First-principles data

Compound & Symmetry & Theory & Total magnetic moment per atom [μB/atom] \\
\hline
MgTi₂Ge₂O₉ & C2/c, monoclinic & r2SCAN & 0.0 \\
NaGaSb₂ & P4̄2₁m, tetragonal & r²SCAN+rVV10 & 0.0 \\
AlSi₃C₃N & Pmn2₁, orthorhombic & HSE06 & 0.0 \\
monoclinic molybdenum dioxide & - & r2SCAN & 0.0 \\
Pb₄CuSe₄Cl & P3m1, trigonal & HSEsol & 0.0 \\
BiCu2O4 & C2/c & r²SCAN+U & 0.0 \\
La3Rh9SiB5 & P-62m & r2SCAN & 0.0 \\
Hg₃S₂O₇ & C2/c, monoclinic & rev-vdW-DF2 & 0.0 \\
HfSn₂O₆ & Pnnm, orthorhombic & r2SCAN & 0.0 \\
Hf₂S (dihafnium sulfide) & P6₃/mmc, hexagonal & r2SCAN & 0.0 \\
MgCu₆Zn₅ & P3m1, trigonal & r2SCAN & 0.0 \\
BaNiO₃ (barium nickelate) & Pn3̄, cubic & HSE06 & 0.0 \\